{"compound": "the gas-phase dissociation Sn(NMe2)⁺ → Sn + NMe2⁺", "method": "ωB97M-V//ωB97X-D3(BJ)", "remark": "not checked against measurements; an atom's spin-orbit lowering may be too small; a ground state's spin is unsure; the ion is taken intact, though it has a lower isomer", "reaction energy for dissociation at 0 K [eV]": 4.97}
{"compound": "gaseous Zn(SMe)", "system": "name: (methanethiolato)zinc", "method": "ωB97M-V//ωB97X-D3(BJ)", "ΔE_relax (cation, neutral geometry → cation geometry) [eV]": -0.07, "anion relaxation energy (E_relaxed − E_neutral geometry) [eV]": -0.19}
{"compound": "bare Ru(0001)", "system": "bis(2,4-dimethylpentadienyl)ruthenium adsorbed on a full inhibitor layer of aniline (bound by aniline → C6H6N* + ½ H2; 1.9 per nm²), less one molecule per cell,, 1.57 nm² cell, gas at 10 Pa", "method": "transition-state theory on rev-vdW-DF2//r²SCAN+rVV10", "remark": "not checked against measurements; with estimated vibrations", "log10(equilibrium coverage) of the molecularly adsorbed species at 250 °C, as a fraction of sites and with reactions neglected": 0.0}
{"compound": "gas-phase reaction [AlCl2(OEt)]2 → 2 AlCl2(OEt)", "method": "ωB97M-V//PBE0-D3(BJ)", "remark": "not checked against measurements", "dissociation enthalpy at 298 K [kJ mol⁻¹]": 298.4, "reaction Gibbs free energy at 298 K and 1 bar [kJ mol⁻¹]": 231, "reaction Gibbs free energy at 500 K and 1 bar [kJ mol⁻¹]": 183, "reaction Gibbs free energy at 700 K and 1 bar [kJ mol⁻¹]": 136}
{"compound": "reaction Ti(N(CH3)2)2Cl* + AlH(CH3)2Cl* → TiH(N(CH3)2)2Cl* + Al(CH3)2Cl* on Al-terminated γ-TiAl(110)", "method": "harmonic transition-state theory on RPBE//rev-vdW-DF2", "remark": "the barrier may be far too high, as the path may not begin at the reactant's lowest pose", "log10(k_rev/s⁻¹) at 300 °C, per site at unit coverages": 0.3}
{"compound": "BaRu2P2", "space_group": "I4/mmm, No. 139", "system": "r2SCAN structure", "method": "r²SCAN", "⟨vF⟩ [×10⁵ m/s]": 5.37}
{"compound": "bare Mo(110)", "system": "MoCl5 adsorbed on a full inhibitor layer of pyrrole (bound by pyrrole → C4H4N* + ½ H2; 4.6 per nm²), 1.54 nm² cell", "method": "transition-state theory on rev-vdW-DF2//r²SCAN+rVV10", "remark": "not checked against measurements; each molecule is taken to wait as the bound ion; the adsorbed precursor is ionized, so this holds only at about one per cell; with estimated vibrations", "kB T² d ln k_des/dT for molecular desorption at 400 °C [eV]": 1.70, "log10[k_des,mol (s⁻¹)] at 250 °C": 0.4, "log10[k_des,mol (s⁻¹)] at 400 °C": 4.1, "log10[k_des,mol (s⁻¹)] at 550 °C": 6.4}
{"compound": "OH-terminated m-ZrO2(-111) (4.5 bridging OH nm⁻²)", "system": "surface Zr atom (bonded to 6 O, and to N of the adsorbate; 1.2 Å below the adsorbate-free surface's top heavy atom) beside intact adsorbed SiMe3(NHSiMe3), coverage 0.75 per nm²", "method": "r²SCAN+rVV10", "remark": "a bond of the surface opens", "shortest Zr–O bond length [angstrom]": 2.05, "maximum bond distance r_max(Zr–O) [angstrom]": 2.24, "length of the Zr-N bond to the adsorbed species [angstrom]": 2.55}
{"compound": "aqueous cleavage of the Ge-O bond of GeH(GeH3)2-OH (a cluster model of germanium) by HF with H3O⁺", "system": "3 further explicit waters, etchant at 1 mol/L, its parts already together, associative path", "method": "B3LYP-D4/C-PCM", "remark": "this method missed its lab check; rough, as its top isn't a saddle", "increase in Gibbs energy at 25 °C across the pair of points setting the barrier in ωB97M-V [kJ mol⁻¹]": 14.0}
{"compound": "aluminum-doped HfO2, antipolar orthorhombic phase (Pbca), 6.25% of cation sites doped, 1.56% of oxygen sites vacant as compensation", "system": "clamped to the polar phase's (111) plane at -3% biaxial strain, in its own lowest orientation, one quasi-random Hf30Al2O63 cell", "method": "r²SCAN+rVV10", "remark": "not checked against measurements", "computed band gap Eg (counting any defect levels) [eV]": 4.00}
{"compound": "boundary of a (31-44) twin in WC (structure type WC)", "method": "r²SCAN", "radius of the largest empty sphere, measured to the nearest atom center [angstrom]": 2.02}
{"compound": "α-aluminum(III) oxide", "space_group": "R-3c, No. 167", "system": "P-for-Al substitution (P_{Al}), charge +2, no free-carrier scattering, 1e20 defects/cm³, averaged over directions", "method": "r²SCAN + T-matrix and Boltzmann transport", "remark": "this method missed its lab check on dopants that give free carriers; the defect's scattering is probably a little low", "loss of lattice thermal conductivity (LTC) at 300 K [%]": 11, "Δ(1/κ) at 300 K [m K/kW]": 3.1}